amorphous SiO2 with 1.4 free OH per nm², etch step (*O)2SiF2 + Cl2(g) → (*O)SiClF2 + *OCl (Cl2 breaking the Si-O back bond; once the site has reacted with 1 HF), at the Si that starts bonded to F at 1.58, F at 1.58, O at 1.59 and O at 1.61 Å, whose 1.61 Å bond breaks, 1.45 nm² cell by HSE06-D3(BJ)//r²SCAN+rVV10 (remark: r2SCAN+rVV10 missed its lab check on barriers; a lower path may exist; one patch of a glass that a learned potential made; one site of one small amorphous model; other bonds change too; the surface is metastable, as it has a lower form) → activation barrier (from the adsorbed state) 3.08 eV, transition-state energy (relative to the separated reactants) 2.71 eV, reverse barrier 2.19 eV, overall barrier (largest rise from any state to a later one) 3.08 eV